DFT results

| Crystal | Space group | System | Functional | Remark | Result |
|---|---|---|---|---|---|
| Zn6TiO8 | Fm-3m | +1.5% uniaxial strain along [111], other dimensions held | r2SCAN | - | E_strain 1.895 meV per atom; σ_uniaxial (tensile > 0) 3.865 GPa |
| CoPtSi2Sr2 | P-4m2 | - | HSE06 | doubtful: it includes the strain energy of another functional's geometry | formation enthalpy -0.56 eV atom⁻¹ |
| C5Nb2Si2Ta | P3m1 | - | HSE06 | without LO-TO splitting | highest optical phonon frequency at Γ 820 1/cm |
| BiSb2ScTe6 | R3m | - | LDA | doubtful | electron band mass 0.51 m0 |